1. the gas-phase ion-pair formation e⁻ + ZrCl3(NiPr2) → ZrCl2(NiPr2)⁺ (rearranged) + Cl⁻ + e⁻: ωB97M-V//ωB97X-D3(BJ) (remark: not checked against measurements) thermochemical threshold energy at 0 K 7.80 eV
2. HNMe2 adsorbed on α-quartz SiO2(10-10) with 7.6 vicinal silanols per nm², molecular adsorption, coverage 0.76 nm⁻²: r2SCAN+rVV10 (remark: at best metastable, as a reacted form is lower in r2SCAN+rVV10) net Bader charge on the adsorbate 0.17 e, vacuum level shift on adsorption -1.00 eV
3. Si(100)-2×1 slab with the dangling bond of every dimer atom saturated by one H, reaction Si-H* + Zr(NEtMe)4 → Si-Zr(NEtMe)3* + HNEtMe (ligand exchange on a hydrogen-ended surface), calculated in a cell of 1.18 square nanometers: r2SCAN+rVV10 (remark: not checked against measurements) adsorption energy before reaction (negative if bound) -0.83 eV, reaction energy (from the separated reactants to the separated products) -0.27 eV, reaction energy (from the separated reactants to the separated products, at the best site found) -0.35 eV, reaction energy (from the separated reactants to the adsorbed products, before desorption) -0.64 eV, desorption energy of the gaseous product 0.37 eV
4. amorphous oxide with a metal composition of In:Ga:Zn = 3:2:1, O atom (bonded to 2 In and 2 Ga; 2.94 Å from the defect) at an O vacancy (charge 0; the missing O was bonded to 1 In, 1 Ga and 1 Zn; nearest metals Zn at 2.1 Å, In at 2.3 Å, Ga at 2.5 Å, Ga at 2.6 Å and Zn at 3.2 Å): DFT-r2SCAN (remark: such values missed their lab check; a learned potential made the glass) quadrupole coupling C_Q of ¹⁷O 3.87 MHz, field-gradient asymmetry η 0.80
5. pristine rutile TiO2(110), O atom (in C5HF6O2; bonded to C, and to Ti of the surface; one of 2 alike) of reacted hexafluoroacetylacetone (enol) (split into C5HF6O2 (on Ti) and H (on O)), 0.87 nm⁻² coverage: r2SCAN ΔSCF on r2SCAN+rVV10 geometries (remark: its lab check passed, but had no case like this; other products may be lower) core-level O 1s binding energy (from the vacuum level of the adsorbate-free surface, calibrated to one measured line) 537.77 eV, core-level O 1s binding-energy shift (relative to the substrate's own line) 1.71 eV, initial-state part of the O 1s shift (relative to the substrate's own line) 0.69 eV, final-state (screening) part of the O 1s shift (relative to the substrate's own line) 1.02 eV
6. gaseous Zn(NEtMe)2, name: bis(ethylmethylamido)zinc: binary-encounter-Bethe (BEB) theory on G0W0 levels//ωB97X-D3(BJ) (remark: not checked against measurements) electron energy at the peak of the ionization cross section 78 eV
7. amorphous Zr2Al2O7 network, reaction Zr-O + NH3 → Zr-NH2 + H-O of one molecule with one Zr-O bond, reaction at one typical 2.02 Å bond, where the attacked Zr has 7 O ligands and the departing O binds 1 Al and 2 Zr at 106° and 121° to that bond: transition-state theory on r2SCAN+rVV10 (remark: not checked against measurements; a learned potential made the glass; other bonds change too; the search is unsure in glasses with a metal; includes the molecule's move from another atom, where it may react more easily; the attacked bond doesn't fully break; no tunnelling or back reaction) log10 of the rate constant in s⁻¹ (once the molecule is beside the bond, 400 °C) 10.9, log10 of the rate constant in s⁻¹ (once the molecule is beside the bond, 900 °C) 11.9
8. bare (110)-oriented tantalum surface, surface Ta atom (bonded to H and 10 Ta; level with the adsorbate-free surface's top heavy atom; one of 2 alike) beside reacted SiH2Cl2 (split into SiH (on Ta), H (on Ta) and 2 × Cl (on Ta)), 0.81 nm⁻² coverage: r2SCAN on r2SCAN+rVV10 geometries (remark: other products may be lower) Bader charge of Ta (ground state) 0.08 e, Bader charge of Ta (with the core hole, counting its charge) -0.61 e, range of the initial-state Ta 4f7/2 shifts over the like atoms (highest less lowest) 0.17 eV